* α-quartz SiO2(10-10) with 7.6 vicinal silanols per nm², etch step (*O)3SiF + HF(g) + H2O(g) → (*O)2SiF2 + *OH + H2O(g) (HF breaking the Si-O back bond, with H2O as the proton's relay), 1.31 nm² slab cell: HSE06-D3(BJ)//r²SCAN+rVV10 (remark: not checked against measurements; a better way to the gas may need less; the reference surface relaxed to a lower form) product desorption energy 0.46 eV
* Si(111) with a single hydrogen atom chemisorbed on each first-layer silicon atom, etch step (*Si)3Si• + ClF3(g) → (*Si)3SiF + ClF2(g) (the dangling bond taking F from ClF3), A_cell = 1.15 nm²: rev-vdW-DF2//r²SCAN+rVV10 (remark: not checked against measurements; includes a rearrangement after desorption; other bonds change too) desorption energy of the gas-phase product -0.55 eV